Simulation summary

We ran r2SCAN meta-GGA on interstitial O near the interface of amorphous SiO2 on amorphous InGaZnO4 (1.1 Å into the amorphous InGaZnO4 from interface 2, bonded to 3 In at charge +2, bonded to 1 Ga + 2 Zn at charge -2) (remark: one site in one model; a metastable level in HSE06; the glass itself may hold the carrier; the defect moves or rebonds away from this site; the same calculation in HSE06 missed its lab check) and found that its transition level above valence band of amorphous InGaZnO4 (0/-1) is 1.07 eV.